Calculated properties

Formula  System  Functional  Remark  Result
scission of surface-bound SiHOH into surface-bound OH and SiH on Mo(321)  -  harmonic transition-state theory on RPBE//rev-vdW-DF2  further bonds break past the saddle  log10 of the forward rate constant in s⁻¹ at 200 °C 9.1; log10 of the forward rate constant in s⁻¹ at 300 °C 9.6; log10 of the forward rate constant in s⁻¹ at 400 °C 10.0; common logarithm of the rate constant of the back reaction in s⁻¹ per site, at 300 °C and unit coverages 4.0
gas-phase dissociative ionization e⁻ + Cu(acac)(CO) → Cu(CO) + acac⁺ (rearranged) + 2 e⁻  acac: acetylacetonato  ωB97M-V//ωB97X-D3(BJ)  not checked against measurements  Eth (thermochemical, 0 K) 12.76 eV
interstitial H in a stack of amorphous HfO2 and amorphous SiO2 between TiN(001) electrodes with 1.7 more O per nm²  2.3 Å from the electrode's outer plane at interface 2 (with the amorphous SiO2), 8.6×10¹³ per cm²  r2SCAN meta-GGA  one site in one model  electrons donated by the defect to the electrode (Bader) 0.45; shortest bond length of the H atom, to O 0.990 Å; net Bader charge of the H atom 0.65 e
Si(100)-(2×1), with one H on each dimer atom  C atom (in C3H9Si; bonded to 3 H and Si; one of 3 alike) of the adsorbed product of the step Si-H* + SiMe3(NMe2) → Si-SiMe3* + HNMe2, coverage 0.85 per nm²  PBEsol ΔSCF on r²SCAN+rVV10 geometries  its lab check passed, but had no case like this; the product may have lower forms  C 1s XPS binding energy referred to the vacuum level of the surface before adsorption and calibrated to a single measured peak 288.69 eV
electron-impact dissociative attachment of BF2Cl gas forming BFCl and F⁻  -  B2GP-PLYP-D3(BJ)//ωB97X-D3(BJ)  not checked against measurements  Eth (thermochemical, 0 K) 3.81 eV
NH2(ads) → NH(ads) + H(ads) on tetragonal MoSi2(112) (Si termination, Si precoverage 16.9 nm⁻²)  cell cross-section 1.24 nm^2  optB88-vdW//rev-vdW-DF2  the same calculation in rev-vdW-DF2 missed its lab check on clean surfaces' barriers; the layer has a lower arrangement that the search missed; the surface itself rearranges; the layer rearranges into a lower form than its reference  ΔΔE_TS (covered − clean, each vs. gas phase) -0.53 eV
(111)-oriented SrTiO3/CaTiO3 perovskite superlattice  1 and 1 cation planes in turn, stress-free, space group Pmn21, pseudocubic axes a ≤ b ≤ c, single domain at 0 K and fixed strain  DFT (PBEsol)  the same calculation in r2SCAN+rVV10 missed its lab check; a very soft mode makes the permittivity uncertain normal to the layers; functionals disagree over twofold along one direction; the cell is polar, so this may be a frozen ferroelectric's response; omits the quantum motion that keeps real SrTiO3 non-polar  ⟨εs⟩ 670; zero-frequency relative permittivity along the layer normal 610; static relative permittivity along the a axis 1590; zero-frequency dielectric constant for E ∥ b 212; c-axis static dielectric constant 212
interstitial oxygen in amorphous indium gallium zinc oxide (In:Ga:Zn = 2:3:1)  site with a peroxide configuration at q = 0, O–Ga and O–In bonds of 1.94 and 2.12 Å on one O and 2.00 and 2.61 Å on the other, respectively  DD-PBE0  a learned potential made the glass; not checked against measurements, and a related check on crystals missed; a single hole may be bound too weakly; one site in one model; includes a lasting rearrangement of the glass  (0/−) acceptor level below the conduction band 1.53 eV; (−/2−) double acceptor level below the conduction band 2.31 eV; acceptor ionization energy (0/−) 2.08 eV; (−/2−) double acceptor level above the valence band 1.30 eV
c-BN  boron–nitrogen divacancy, charge +1, spin 1/2, about Cs symmetry, nucleus: B with 4 N at 1.52 to 1.58 Å, 1.52 Å from the atom with the most spin, mean of 2 alike  r²SCAN on HSE06 geometries  in a test radical the isotropic part was over 25% off the all-electron value  isotropic ¹¹B hyperfine coupling constant -20.3 MHz; dipolar hyperfine coupling T of ¹¹B (A∥ = a_iso + 2T) 2.76 MHz
La,Al-codoped polar orthorhombic (Pca2_1) Hf0.5Zr0.5O2 with La on 6.25% and Al on 6.25% of the cation sites and compensating vacancies on 3.12% of the O sites  zero stress, single Hf14Zr14La2Al2O62 SQS, single domain, axis 1 ∥ long axis, axis 3 ∥ P (fluorite reference)  HSE06 hybrid DFT  not checked against measurements; the polar phase is strongly distorted  33 component of the piezoelectric stress tensor e -1.46 C/m2; 31 component of the piezoelectric stress tensor e -1.15 C/m2; 32 component of the piezoelectric stress tensor e -1.57 C/m2; 15 component of the piezoelectric stress tensor e -0.19 C/m2; 24 component of the piezoelectric stress tensor e 0.77 C/m2
HF adsorbed on aminated monoclinic HfO2(001), with 3.8 bridging NH2 and 3.8 bridging OH per nm²  coverage 0.95 per nm², reacted: split into F (on Hf) and H (on N), 1 F-H bond opened  HSE06-D3//r²SCAN+rVV10  not checked against measurements; the surface is metastable, as it has a lower form; other products may be lower  reactive adsorption energy E_ads vs. gas-phase adsorbate (more negative = stronger binding) -1.97 eV
*HCHO → *CH2 + *O on the Ni/Si-terminated NiSi(111) facet  -  RPBE//rev-vdW-DF2  not checked against measurements  reaction energy relative to isolated adsorbed species, without coadsorbate interactions -0.94 eV